ZrS3 (zirconium trisulphide) (P2_1/m, #11), Al_Zr center, site fraction 1/8 | r2SCAN+rVV10 | length of lattice vector a 5.115 Å | b-axis lattice constant 3.646 Å | c-axis length 9.123 Å | avg. dopant–NN distance (8 neighbors) 2.717 Å | volumetric strain based on volume per atom 1.018 %
Y3ZrIr8 (Cm, #8), neutral V_Ir center (site 2 of 4), 36 atoms/cell | PBEsol (remark: doubtful: the average over energy may be far from the value at the Fermi level itself, and can even change the other way) | DOS within ~0.4 eV of EF 0.746 states/eV per atom
La4GeAs2 (I-42d, #122), Pb_Ge center, site fraction 1/4 | PBEsol | substitutional energy 0.70 eV
YGaI4 (C2/m, #12), neutral V_I center (next to 2 Ga and 1 Y), 36 atoms/cell | rVV10 | largest single-site spin moment (m_max) 0.098 μB
AuTlSb (Pna21) | rev-vdW-DF2 | DOS within ~0.4 eV of EF 0.310 states/eV per atom
Au8CdCu5Zn2 (P-1, #2), middle pair | HSE06 (remark: doubtful: it includes the strain energy of another functional's geometry) | pair interaction energy (negative = attractive) -0.102 eV
Ta2NbW5 (P2/m) | PET-MAD-S 1.6 (machine-learned potential) | G_Hill 89.45 GPa | modulus of elasticity (Hill average) 232.9 GPa | isotropic Poisson ratio (VRH) 0.302
ordered In0.25Ga0.75N (Pmm2, #25), C_N center (next to 2 Ga and 2 In), site fraction 1/16 | r2SCAN+D4 | total spin magnetic moment of the cell 1 μB | largest single-site spin moment (m_max) 0.409 μB
Ga8N3P3Sb2 (Cm, #8) | MACE-MPA-0 (machine-learned potential) | bulk elastic modulus 42 GPa
beta-B2O3 (Cmc21), (010) surface, 9.2 Å film | r²SCAN | ionization potential (IP) 8.29 eV
Hf2NbC3 (I4/mmm, #139), (0 0 1)-oriented surface, 20.4 Å thick film | PBEsol | WF 3.66 eV
MoPb3O8 (Immm) | r²SCAN (remark: doubtful: the cell and its end members may not have kept one structure) | enthalpy of mixing ΔH_mix from the P42/mnm end members PbO2 and MoO2 -65.08 meV per atom
ordered Cd0.75Zn0.25Se0.25Te0.75 (Pm, #6), neutral V_Zn center, 32 atoms/cell | PBEsol | mean radial shift ⟨Δr⟩ of the defect's first neighbours (negative if inward) -0.183 Å | maximum atomic displacement in the host lattice 0.240 Å
NiAl4 (I4/mmm, #139), (1 1 0)-oriented surface, 5.9 Å thick film | EAM (force field) | surface energy γ 1.24 J/m²
zinc-blende ZnS, Pt_Zn center, site fraction 1/16 | r²SCAN | total spin magnetic moment of the cell 2 μB | largest single-site spin moment (m_max) 0.855 μB
MgSc2Au4In, slab cut parallel to the (11-20) plane, film thickness ~12 Å, {110}-oriented with respect to the parent cubic axes, Sn in place of the outermost In | PBEsol | DOS within ~0.2 eV of EF 0.536 states/eV per atom
FeCo5Al4 (P4/mmm), (110) surface, 4.0 Å film | PBEsol+DMFT | largest paramagnetic-state d-shell local moment at long times 2.423 μB | max. d-shell μ_inst 2.684 μB
MnFeRh4Al2 (P4/mmm, #123), Zn_Rh center, site fraction 1/16 | r²SCAN | DOS within ~0.4 eV of EF 0.220 states/eV per atom | spin polarization near the Fermi level 19.81 % | total spin magnetic moment of the cell 35 μB | largest single-site spin moment (m_max) 3.938 μB
PbGe5Se6 (P-62m, #189) | HSE06 | volume 23.8 Å³ per atom
TiSi3TaC5 (P3m1, #156), neutral Li_i center, 40-atom supercell, elemental reference states | HSE06 (remark: doubtful: it includes the strain energy of another functional's geometry) | defect formation energy 0.49 eV
MgYAu2Zn2 (P-3m1, #164) | LDA | DOS within ~0.2 eV of EF 0.471 states/eV per atom
Ni3GeSi2 (P2_1/m, #11), neutral Ge_Ni center (next to 1 Ge, 4 Ni and 5 Si), 24 atoms/cell | HSE06 | DOS within ~0.4 eV of EF 0.328 states/eV per atom
PbSe2 (lead diselenide) (I4/mcm, #140), Zr_Pb center, site fraction 1/8 | PBEsol+SOC (remark: doubtful: it includes the strain energy of another functional's geometry) | substitutional energy -1.98 eV
MnPdNiAu (I-4m2, #119), Cu_Ni center, site fraction 1/8 | r²SCAN (remark: doubtful) | DOS within ~0.4 eV of EF 0.625 states/eV per atom | spin polarization near the Fermi level -6.78 % | largest single-site spin moment (m_max) 4.185 μB
SrRhZn (P4/nmm), (100) surface, 9.0 Å film | HSE06 | calculated bandgap 0.00 eV
LaSb (lanthanum monoantimonide) (P4/mmm, #123), (1 1 0)-oriented surface, 8.8 Å thick film | MGGAC | WF 3.43 eV
HfAuAl (P63/mmc), (11-20) surface, 4.4 Å film | r²SCAN | surface energy γ 1.64 J/m²
MnFe (R-3m, #166) | LDA | volume 10.3 Å³ per atom
Sr2Ag (C2/m, #12) | rev-vdW-DF2 (remark: doubtful: it includes the strain energy of another functional's geometry) | ΔEf -0.21 eV per atom
Cs2NaScH6 (Fm-3m, #225), neutral V_H center, 40-atom supercell, elemental reference states | MACE-MPA-0+D3(BJ) (machine-learned potential) | defect formation energy 0.83 eV
NaLiTi2Ir2Sn2 (P-4m2) | r²SCAN | volume 16.1 Å³ per atom
BaPdI4O12 (P1, #1), Sn_I center (site 3 of 4), dopant: Sn, 8.33% | PBEsol | total spin magnetic moment of the cell 0.999 μB | largest single-site spin moment (m_max) 0.370 μB